DFT results

crystal; space group; method; theoretical band gap [eV]
ordered AlTe0.5S2.5; C2/m, monoclinic; r2SCAN+rVV10; 1.5